Calculated properties

According to DFT-PBEsol, MgHg3S2Se2 (Fmm2) has a shear modulus (Hill average) of 14.72 GPa, a Young's modulus (Hill average) of 40.50 GPa, a Poisson's ratio (Hill average) of 0.375, a longitudinal speed of sound in a polycrystal of 3.325 km/s, a transverse speed of sound in a polycrystal of 1.486 km/s and an elastic Debye temperature of 167.6 K.